Calculated properties

At the rMS-RPBEl level, Cs4F3Br [Pmmm] (remark: doubtful: it includes the strain energy of another functional's geometry) shows an E_f of -2.26 eV per atom.
At the r²SCAN level, Mo2CoB2 [Immm, No. 71] shows an E_f of -0.47 eV per atom.